Formula  Symmetry  Theory  Result
orthorhombic As2Ca  Pna21, no. 33  diffusion Monte Carlo on cohesion (with LDA's fixed nodes)  E_coh (DMC) 3.23 eV per atom
monoclinic CNbTi3  C2/m, no. 12  r2SCAN  volume 14.9 A^3/atom
orthorhombic MoScV  Imma, no. 74  r2SCAN  largest site-resolved magnetic moment 1.55 μ_B; net magnetization 0.00 T; magnitude of the spin polarisation P at the Fermi energy 0.00 %; magnetic energy difference ΔE = E_other − E_FM (lowest-energy other order) -19 meV per magnetic atom
trigonal AlCeSi2 (0001) surface  P-3m1, no. 164  r2SCAN  workfunction 4.34 eV
HfRhZn  Cmcm  r2SCAN  mass per unit volume 11.66 g/cm³; energy above the convex hull of competing phases -36 meV atom⁻¹; cohesive energy E_c 5.17 eV per atom; density of states at the Fermi energy 0.42 per eV per atom
orthorhombic AlKO3Rb2 (1 1 1) surface  Cmme, no. 67  r2SCAN  ionization energy 2.27 eV
tetragonal GaTe2Tl  I4/mcm, no. 140  r²SCAN+rVV10  bulk modulus K 29 GPa
orthorhombic CoO6Y3  Cmc21, no. 36  r2SCAN  E_f -3.20 eV per atom